When the (100) cubic SrTiO3 surface (space group No. 221) (terminated by SrO over TiO2, from the bulk band edges) is calculated with r2SCAN, the electron affinity χ is 1.41 eV. When SrTiO3 (Pm-3m) is measured, the electron affinity is 3.9 eV. When a random solid solution of ScAlN (Sc fraction 0.923) (space group No. 225) is calculated with HSE06, the calculated E_gap with SO coupling is 1.05 eV, the calculated minimum of Ec(k) − Ev(k) over the k-points evaluated is 2.21 eV and the calculated bowing parameter b of the energy gap is 3.58 eV.